La₄NiAl₃ in Pmm2 | DFT-r2SCAN | density of states within about 0.2 eV of the Fermi energy: 0.945 states/eV per atom
CoPt₄Ni in P4/mmm, under uniaxial strain of +0.75% in the [100] direction | DFT-PBEsol | density of states within about 0.2 eV of the Fermi energy: 1.215 states/eV per atom | near-E_F spin polarization: -44.66 % | highest spin magnetic moment among all atomic sites: 2.002 μ_B | E_strain: 0.841 meV/atom | axial stress under uniaxial loading (tensile positive): 2.483 GPa
SnSi₃CGe₃ in P3m1 | DFT-PBEsol | density of states within about 0.2 eV of the Fermi energy: 0.067 states/eV per atom | Hill shear modulus: 57.30 GPa | aggregate Young's modulus Y (VRH): 141.2 GPa | elastic modulus C11: 171.3 GPa | elastic modulus C12: 53.16 GPa | elastic modulus C13: 32.57 GPa
LaRu in Pm-3m, on the lattice of YRu | OFR2 | density of states within about 0.2 eV of the Fermi energy: 0.708 states/eV per atom | average v_F: 5.841 10⁵ m/s | direction-averaged Drude plasma frequency: 6.106 eV | product of resistivity and electron mean free path, averaged over directions: 8.469 10⁻¹⁶ Ω m²
TiTaNi₂Si₂ in Amm2 | DFT-HSE06 | density of states within about 0.2 eV of the Fermi energy: 0.351 states/eV per atom
IrIn₂ in Fm-3m | N12-SX | density of states within about 0.2 eV of the Fermi energy: 0.411 states/eV per atom | average v_F: 10.11 10⁵ m/s
TaNb₃PN₃ in Cm | OFR2 | density of states within about 0.2 eV of the Fermi energy: 0.055 states/eV per atom
LaAuSi in Pmmm, at the lattice parameters of LaZnSi | OFR2 | density of states within about 0.2 eV of the Fermi energy: 0.520 states/eV per atom